DFT results

Ca₂CdGe in #69 by DFT (PBE) → density of states N(E) averaged over approximately EF ± 0.4 eV 0.400 states/eV per atom
NiFe(10-10) surface in #166, 3.6 Å slab by DFT-LDA → work function φ 4.67 eV
Pb2NbTiO6 in Pmm2 by DFT (PBEsol) → cell volume per atom 12.7 Å^3/atom
ordered Ba₁.₅Sr₀.₅HgBi₂ in #8 by DFT (PBE) (remark: doubtful: it includes the strain energy of another functional's geometry) → heat of formation -0.70 eV per atom